{"compound": "orthorhombic Mo3CoB3", "space_group": "Cmcm", "system": "r2SCAN structure, axes a < b < c", "method": "LAK + Boltzmann transport with a constant mean free path", "remark": "the same calculation in r2SCAN missed its lab check", "effective carrier density derived from the magnitude of the averaged Hall coefficient at 295 K [×10²² cm⁻³]": 8.31, "μ_Hall/ℓ (T = 295 K, MFP ℓ in nm) [cm²/(V s)]": 0.483}
{"compound": "cubic molybdenum", "space_group": "Im-3m", "system": "Fe_Mo", "method": "optB86b-vdW on r²SCAN geometries", "remark": "not checked against measurements", "E_sol(Fe) vs. bulk Fe [eV]": 0.61}